Calculated properties

Task: estimate the PBEsol result for cubic indium digermanate (Fd3̄m) (-0.75% isotropic strain within the (111) plane).
Answer: theoretical electronic band gap 1.38 eV
Measurements on unstrained In2Ge2O7 (C2/m) find a band gap of 4.43 eV.

Q: What does mTASK give for hexagonal Ru₇Ni (P6̄m2) (-1.5% isotropic strain within the (101̄0) plane)?
A: The theoretical electronic band gap is 0.00 eV.

Task: estimate the MACE-MPA-0 (machine-learned potential) result for tetragonal Ni₂HfY (P4/mmm).
Answer: formation energy per atom -0.42 eV per atom

Task: estimate the PBEsol result for Nb4Mo2Co7 (R3m) (+3.6% biaxial strain in the (0001) plane).
Answer: total magnetic moment per atom 0.16 μB/atom

Task: estimate the rVV10 result for triclinic C₉H₆FNO₃Te (P1̄).
Answer: shear modulus (VRH average) 6.57 GPa, aggregate Young's modulus Y (VRH) 17.29 GPa and Hill-averaged Poisson ratio 0.316

Task: estimate the MACE-MPA-0 (machine-learned potential) result for tetragonal Al₂CuTi (P4/mmm) (remark: doubtful: it relaxed to a cell whose proportions differ from the given one's by over 8%).
Answer: C44 90.91 GPa, Hill-averaged Poisson ratio 0.289, v_L (polycrystal) 6.668 km s⁻¹, S-wave velocity of the polycrystalline material 3.630 km s⁻¹ and elastic-constant Debye temperature T_D 493.9 K

Q: What does PBEsol give for tetragonal LaLiO₂ (P4/nmm)?
A: The K_0 is 100 GPa.

Task: estimate the HSEsol result for tetragonal GaMn₆Ge (P4/mmm) (+1% isotropic strain within the (100) plane) (remark: doubtful).
Answer: E_strained − E_unstrained 1.324 meV/atom and mean biaxial stress (tension positive) 1.322 GPa